Simulation summary

Calculations on a (11-20) slab of trigonal Ti3Pt2NiGe3 [P3m1, No. 156] (6.2 Å film) with N12-SX (remark: doubtful) yield a work function φ of 4.09 eV.
With r2SCAN+D3(BJ), we obtain for monoclinic Ta3WS7Se [Cm, No. 8] an electronic DOS in a window of about ±0.4 eV centered on the Fermi energy of 0.485 states/eV per atom.
With HSE, we obtain for a (11-20) slab of rhombohedral PrAlH6 [R-3m, No. 166] (12.6 Å film) a highest spin magnetic moment among all atomic sites of 1.901 μ_B.
Calculations on a (100) slab of tetragonal In2GaAlTe4 [I-42m, No. 121] (8.3 Å film) with GGA-PBEsol yield an E_surf of 0.20 J m⁻².
With GGA-PBEsol, we obtain for orthorhombic CrGa2Sb2 [Ibam, No. 72] a unit cell dimension a of 5.912 angstrom, a unit-cell parameter b of 11.66 angstrom, a c-axis lattice parameter of 5.823 angstrom, a crystal density of 7.199 g/cc, a mean nearest-neighbor separation of 2.643 angstrom and a shortest nearest-neighbor distance of 2.610 angstrom.
Calculations on Cs2K2CdP2 [R-3m] with HSE yield a conduction-band effective mass of 0.31 m_e.
With LDA, we obtain for carbon-site nitrogen in MAX-phase niobium gallium carbide (1 in 8) an electronic DOS in a window of about ±0.4 eV centered on the Fermi energy of 0.422 states/eV per atom.
With r2SCAN+SOC, we obtain for neutral antisite silicon on the molybdenum sublattice (14-fold site) in tetragonal Mo3Si4 [I4/mmm, No. 139] (35-atom cell, Si-rich) (remark: doubtful: it includes the strain energy of another functional's geometry) an E_form of 1.61 eV.
Calculations on a sheet of Sc2Se3 [P-3m1] (3 layers) with LDA yield a CBM depth below vacuum of 5.14 eV.
With r²SCAN, we obtain for V4W3Mn [P4/mmm] a unit cell dimension a of 3.018 angstrom, a c-axis lattice parameter of 12.11 angstrom, a crystal density of 12.20 g/cc, a mean nearest-neighbor separation of 2.602 angstrom and a shortest nearest-neighbor distance of 2.549 angstrom.
Calculations on Cu substituting for Ag in La5Ag2Sb [I4/mcm] (1 in 8) with vdW-DF2 (remark: doubtful: it includes the strain energy of another functional's geometry) yield a substitutional energy of 0.12 eV.
Calculations on a (010) slab of orthorhombic ScSbTe3 [Pnma, No. 62] (6.3 Å film) with BEEF-vdW yield a CBM depth below vacuum of 4.86 eV.
With r2SCAN+D3(BJ), we obtain for a neutral hydrogen interstitial defect in rhombohedral Ga4BAs3Sb2 [R3m, No. 160] (40-atom cell) (remark: doubtful) a total magnetization of the cell of 1 μ_B and a highest spin magnetic moment among all atomic sites of 0.170 μ_B.
Calculations on a (11-20)-oriented slab of LaAuGe (about 9 Å thick (on the ordered crystal's own axes), with Ag for the outermost Au) with HISS yield a theoretical band gap of 0.00 eV.
Calculations on a sheet of CrPS3Te [C2/m] (2 layers) with r²SCAN (remark: doubtful) yield a directionally averaged hole effective mass (harmonic mean) of 1.359 m_e.
With GGA-PBEsol, we obtain for a (100) slab of orthorhombic Y2ScAu [Imm2, No. 44] (3.6 Å film) an E_surf of 1.31 J m⁻².
Calculations on boron-site gallium in hexagonal ZrCo3B2 [P6/mmm, No. 191] (1 in 12) with r²SCAN yield an electronic DOS in a window of about ±0.4 eV centered on the Fermi energy of 0.475 states/eV per atom.
With HSE, we obtain for the (110) surface of VPd2Au2 [I4/mmm] (3.9 Å film) (remark: doubtful: it includes the strain energy of another functional's geometry) an E_surf of 1.48 J m⁻².
With HSE, we obtain for the (11-20) surface of InGa3N2Sb2 [R3m] (3.8 Å film) a theoretical direct gap Eg,dir of 2.118 eV.
With HSE, we obtain for magnesium-site zinc (site 1 of 2) in clinopyroxene magnesium metagermanate [C2/c, No. 15] (1 in 8) a substitutional energy of 2.95 eV.
Calculations on rhombohedral Sc4RhInGa2 [R-3m, No. 166] with MACE-MPA-0 (machine-learned potential) (remark: without LO-TO splitting) yield a highest-frequency Γ mode without LO–TO splitting of 209 1/cm.
With MS-B86bl, we obtain for tantalum-site tungsten (site 2 of 3) in monoclinic Ta6NbN7 [Pm, No. 6] (1 in 12) (remark: doubtful: it includes the strain energy of another functional's geometry) a substitutional energy of 1.89 eV.
Calculations on rhombohedral zinc germanate (Zn2GeO4) [R-3, No. 148] with r2SCAN+D3(BJ) yield a conduction-band effective mass of 0.30 m_e.
Calculations on the (100) surface of CaPdAuGa2 [P4/nmm] (6.3 Å film) with r²SCAN yield a mean nearest-neighbor separation of 2.627 angstrom, a slab thickness between the outermost nuclei of 4.673 angstrom and a shortest nearest-neighbor distance of 2.421 angstrom.
With PET-OMAD-S (machine-learned potential), we obtain for cubic Al4P3N [Pm-3m, No. 221] a B0 of 137 GPa.
Calculations on rhombohedral VTi3C3N [R3m, No. 160] with PET-OMAD-S (machine-learned potential) yield a B0 of 260 GPa.
With r²SCAN, we obtain for yttrium-site zirconium (site 2 of 2) in tetragonal Y3ScPt12 [P4/mmm, No. 123] (1 in 6) an electronic DOS in a window of about ±0.4 eV centered on the Fermi energy of 0.579 states/eV per atom.
With r²SCAN, we obtain for monoclinic Y6LiCu11Sn3Ge9 [P2, No. 3] a unit cell dimension a of 5.826 angstrom, a unit-cell parameter b of 10.40 angstrom and a c-axis lattice parameter of 9.211 angstrom.
With r2SCAN+SOC, we obtain for a (001) slab of orthorhombic Ca3RhCu [Pmmn, No. 59] (6.5 Å film) (remark: doubtful) an electronic DOS in a window of about ±0.2 eV centered on the Fermi energy of 0.294 states/eV per atom.
With PET-OMat-S (machine-learned potential), we obtain for monoclinic Ba3Au2Ge4 [C2/m, No. 12] a Hill-averaged shear modulus GH of 25.21 GPa, an E_Hill of 63.90 GPa, a Poisson's ratio (Hill) of 0.268, an aggregate compressional wave velocity VP of 3.360 km/s, an aggregate shear-wave velocity VS of 1.893 km/s and a θD from elastic constants of 204.6 K.
With GGA-PBEsol, we obtain for the (11-20) surface of PtAg3 [R-3m] (7.0 Å film) a work function φ of 4.50 eV.
Calculations on platinum-site tin in L1₁-ordered PtCu (1 in 16) with PET-MAD-S 1.6 (machine-learned potential) yield a substitutional energy of 0.31 eV.